Calculated properties

Calculations on sulfur substituting for selenium (site 1 of 4) in HfSn₃Se₈ (P1̄, triclinic) (site fraction 1/16) with rVV10 yield a unit cell dimension a of 3.882 Å, a length of lattice vector b of 6.833 Å, a c lattice constant of 12.66 Å, an average distance from the dopant site to its 3 nearest neighbors of 2.702 Å and an atomic volume change ΔΩ/Ω0 of -0.413 %.
With r2SCAN meta-GGA, we obtain for Zn₆S₄SeTe (Cm, monoclinic) a unit cell dimension a of 13.04 Å, a length of lattice vector b of 3.937 Å and a c lattice constant of 11.09 Å.
With r2SCAN meta-GGA, we obtain for RbSnInCl₆ (P312, trigonal) a unit cell dimension a of 7.087 Å, a c lattice constant of 7.015 Å, a calculated density of 2.894 g/cc, a mean NN distance of 2.660 Å and a shortest interatomic distance of 2.539 Å.
Calculations on Co₂NiCu₅ (Pmm2, orthorhombic) with DFT (PBEsol) yield a unit cell dimension a of 2.471 Å, a length of lattice vector b of 4.066 Å and a c lattice constant of 8.722 Å.
With r2SCAN meta-GGA, we obtain for stannite Ag₂CdGeSe₄ (I4̄2m, tetragonal) a unit cell dimension a of 5.892 Å and a c lattice constant of 12.19 Å.
Calculations on antimony substituting for hafnium in MgV₂HfO₆ (R3, rhombohedral) (site fraction 1/4) with r2SCAN meta-GGA yield a unit cell dimension a of 5.163 Å, a c lattice constant of 13.94 Å, an average distance from the dopant site to its 6 nearest neighbors of 2.014 Å and an atomic volume change ΔΩ/Ω0 of 0.293 %.
With HSE06 hybrid DFT, we obtain for SnGe2Se2Te (Cmc21) a unit cell dimension a of 17.80 Å, a length of lattice vector b of 6.260 Å, a c lattice constant of 6.160 Å, a calculated density of 5.319 g/cc, a mean NN distance of 2.675 Å and a shortest interatomic distance of 2.526 Å.
With r2SCAN meta-GGA, we obtain for silicon substituting for carbon in tetragonal yttrium dicarbide (I4/mmm, tetragonal) (site fraction 1/16) a unit cell dimension a of 3.680 Å, a c lattice constant of 6.327 Å, an average nearest-neighbor distance at the doped site of 1.727 Å and an atomic volume change ΔΩ/Ω0 of 2.537 %.
Calculations on MoReS2Te2 (Imm2) with r2SCAN meta-GGA yield a unit cell dimension a of 7.023 Å, a length of lattice vector b of 7.350 Å and a c lattice constant of 10.31 Å.
With r2SCAN meta-GGA, we obtain for indium substituting for iron (next to 3 Fe and 5 Si) in Fe₁₁Si₅ (Pm3̄m, cubic) (9.09% In doping) a unit cell dimension a of 5.761 Å, an average distance from the dopant site to its 8 nearest neighbors of 2.664 Å and an atomic volume change ΔΩ/Ω0 of 12.71 %.
Calculations on Ga substituting for Ge in LaMnGe (P4/nmm) (1 in 8) with r2SCAN meta-GGA yield a unit cell dimension a of 4.390 Å, a c lattice constant of 7.197 Å, an average distance from the dopant site to its 4 nearest neighbors of 2.639 Å and an atomic volume change ΔΩ/Ω0 of 0.247 %.
With r2SCAN meta-GGA, we obtain for indium substituting for aluminum (5-fold site) in CaPt₄Al₆ (P6̄m2, hexagonal) (site fraction 1/18) a unit cell dimension a of 7.280 Å, a c lattice constant of 4.059 Å, an average distance from the dopant site to its 5 nearest neighbors of 2.703 Å and an atomic volume change ΔΩ/Ω0 of 1.436 %.
With r2SCAN meta-GGA, we obtain for Pd2AuCuSn4 (P-3m1) a unit cell dimension a of 4.139 Å, a c lattice constant of 10.95 Å, a calculated density of 9.689 g/cc, a mean NN distance of 2.700 Å and a shortest interatomic distance of 2.628 Å.
Calculations on indium substituting for platinum in L12 TiPt₃ (Pm3̄m, cubic) (4.17% In doping) with r2SCAN meta-GGA yield a unit cell dimension a of 3.935 Å, an average distance from the dopant site to its 12 nearest neighbors of 2.828 Å and an atomic volume change ΔΩ/Ω0 of 1.102 %.
With r2SCAN meta-GGA, we obtain for Au₃Ag₈ (C2/m, monoclinic) a unit cell dimension a of 9.184 Å, a length of lattice vector b of 4.115 Å, a c lattice constant of 10.46 Å, a calculated density of 12.66 g/cc, a mean NN distance of 2.896 Å and a lattice parameter β (conventional cell) of 105.3 °.
Calculations on B substituting for C in Ti4InSiC2 (P-6m2) (1 in 8) with r2SCAN meta-GGA yield a unit cell dimension a of 3.105 Å, a c lattice constant of 13.47 Å, an average distance from the dopant site to its 6 nearest neighbors of 2.163 Å and an atomic volume change ΔΩ/Ω0 of 0.912 %.